DFT results

We ran r²SCAN on Ta on Hf's site next to interstitial H in HfZrO4 [Pc] (net spin 0 μB at charge +2 and 1 μB at charge +1) (remark: one charge is never the lowest (negative U); the pair isn't bound at some charges; the host also self-traps holes; such values missed their lab check) and found that its luminescence band width at 0 K for capture of a hole by the defect with charge +1 is 0.52 eV.
We ran DD-r²SCAN on the S–S complex (S_{Si}–S_{Si}) in elemental silicon-I (total magnetic moment 0 μB for q = +2 and 1 μB for q = +1) (remark: such values missed their lab check) and found that its photoluminescence linewidth at 0 K for recombination of a conduction-band electron with the defect in charge state +2 is 0.05 eV and its luminescence band width at 0 K for capture of a hole by the defect with charge +1 is 0.06 eV.
When O-site C in zincite (zinc monoxide) (total spin moment of 1 μB in the +3 charge state and 0 μB in the +2 charge state, with a metastable structure in the +3 charge state) is calculated with HISS (remark: one charge is never the lowest (negative U); such values missed their lab check), the photoluminescence linewidth at 0 K for recombination of a conduction-band electron with the defect in charge state +3 is 0.37 eV.
We ran HISS on Y-site Fe in cubic yttrium sesquioxide (at the Y site with 6 O neighbors (average distance 2.28 Å), spin moment 5 μB in the 0 charge state and 4 μB in the -1 charge state) (remark: such values missed their lab check) and found that its photoluminescence linewidth at 0 K for recombination of a conduction-band electron with the defect in charge state 0 is 0.64 eV.